Task: estimate the PET-OMAD-S (machine-learned potential) result for CaMgPd2Si2 (space group P-3m1).
Answer: elastic tensor component C44 34.88 GPa, Poisson's ratio (Voigt–Reuss–Hill average) 0.270, longitudinal wave speed cL in a polycrystal 5.356 km s⁻¹, transverse sound velocity vt of the polycrystalline aggregate 3.005 km s⁻¹ and Debye temperature (elastic) 381.4 K

Q: What does LAK give for Sr4TiRuO8 (space group Cmmm) (remark: doubtful: it includes the strain energy of another functional's geometry)?
A: The heat of formation is -2.93 eV/atom.

Q: What does PET-OMat-S (machine-learned potential) give for Ti3Co3Ge2Si (space group P-62m)?
A: The compression modulus is 168 GPa.

Q: What does MACE-MPA-0 (machine-learned potential) give for TaPt6Ga (space group Cmmm)?
A: The transverse sound velocity vt of the polycrystalline aggregate is 2.077 km s⁻¹ and the Debye temperature (elastic) is 278.5 K.

Q: What does LDA give for Sn2PbSi5 (space group Cmm2)?
A: The average volume per atom is 24.3 Å^3/atom.

Q: What does LDA give for HfMnRhNi (space group F-43m)?
A: The magnetization M is 1.05 μ_B/atom.

Task: estimate the PBEsol result for pyrite-type PbO2 (space group Pa-3) (+4.5% uniaxial strain along [001]).
Answer: strain energy 10.45 meV atom⁻¹ and σ_uniaxial (tensile > 0) 5.890 GPa

Q: What does BEEF-vdW give for V6Ga2C (space group I4/mmm) (+1.5% biaxial strain in the (100) plane) (remark: doubtful: the cells may differ in a second way, such as a distortion that only some of them made, so their differences needn't come from the stated change)?
A: The density of states N(E) averaged over approximately EF ± 0.2 eV is 0.729 states/eV per atom.

Q: What does MVS give for GaNCl (space group C2/m)?
A: The effective mass of electrons is 0.63 m₀.

Q: What does HLE16 give for ScNbO4 (space group Cmmm)?
A: The effective mass of electrons is 0.95 m₀.

Q: What does rev-vdW-DF2 give for ZrS3 (space group Cmcm)?
A: The average volume per atom is 21.1 Å^3/atom.

Q: What does LDA give for Sc2MnCuSn4 (space group Amm2)?
A: The density of states N(E) averaged over approximately EF ± 0.2 eV is 0.573 states/eV per atom, the spin polarization around the Fermi energy is -0.16 % and the largest single-site spin moment (m_max) is 2.326 μ_B.